Computed values

Calculations on C17H16Cl3N3O (P-1) with r²SCAN+rVV10 yield a mean Bader basin volume (C) of 10.0 Å³, a mean Bader basin volume (H) of 6.2 Å³, a mean Bader basin volume (O) of 14.4 Å³, a mean Bader basin volume (N) of 12.8 Å³ and a mean Bader basin volume (Cl) of 30.8 Å³. Calculations on scandium zirconium antimonide (Sc5ZrSb6) (#12) with r²SCAN+rVV10 yield a mean Bader basin volume (Sc) of 12.2 Å³, a mean Bader basin volume (Zr) of 16.1 Å³ and a mean Bader basin volume (Sb) of 37.2 Å³. With r2SCAN, we obtain for intermetallic Ti3Nb4Mo2 (#12) a mean Bader basin volume (Ti) of 11.6 Å³, a mean Bader basin volume (Nb) of 19.5 Å³ and a mean Bader basin volume (Mo) of 20.3 Å³. Calculations on lanthanum copper carbide (La6Cu2C) (#14) with r2SCAN yield a mean Bader basin volume (La) of 29.7 Å³, a mean Bader basin volume (Cu) of 30.7 Å³ and a mean Bader basin volume (C) of 17.3 Å³. Calculations on C22H4F10N4O2 (#2) with r²SCAN+rVV10 yield a mean Bader basin volume (C) of 8.3 Å³, a mean Bader basin volume (H) of 5.8 Å³, a mean Bader basin volume (O) of 14.0 Å³, a mean Bader basin volume (N) of 14.0 Å³ and a mean Bader basin volume (F) of 14.6 Å³. Calculations on cesium potassium neptunium oxide (Cs3K2NpO6) (#12) with r2SCAN yield a mean Bader basin volume (Cs) of 32.9 Å³, a mean Bader basin volume (K) of 20.0 Å³, a mean Bader basin volume (Np) of 13.4 Å³ and a mean Bader basin volume (O) of 16.6 Å³. Calculations on strontium zinc germanide (Sr2Zn5Ge) (#63) with r2SCAN yield a mean Bader basin volume (Sr) of 19.0 Å³, a mean Bader basin volume (Zn) of 20.0 Å³ and a mean Bader basin volume (Ge) of 31.4 Å³. Calculations on C18H19NO (#2) with r²SCAN+rVV10 yield a mean Bader basin volume (C) of 10.2 Å³, a mean Bader basin volume (H) of 6.8 Å³, a mean Bader basin volume (O) of 15.8 Å³ and a mean Bader basin volume (N) of 13.0 Å³.